Computed values

## ordered SnS0.2Te0.8 (R-3m, no. 166)
MACE-MPA-0 (machine-learned potential) results
remark: without LO-TO splitting
highest phonon wavenumber at q = 0 (without LO–TO splitting): 178 cm⁻¹

## RbErTe2 (R-3m, no. 166)
MACE-MPA-0 (machine-learned potential) results
minimum optical phonon frequency ω_min at the Γ point (imaginary modes negative): 54.61 cm⁻¹

## Hf3TiCN3 (Immm, no. 71)
RPA@r²SCAN results
formation enthalpy: -1.62 eV per atom

## NaCd2InBr6 (R3)
MACE-MPA-0 (machine-learned potential) results
second-order elastic constant C44: 6.02 GPa
maximum zone-centre vibrational frequency of the computational cell: 155.2 cm⁻¹
Poisson's ratio from the Hill-averaged bulk and shear moduli: 0.376
longitudinal sound velocity vl (polycrystalline): 2.616 km s⁻¹
transverse elastic wave velocity in the polycrystal: 1.167 km s⁻¹
θD from elastic constants: 123.1 K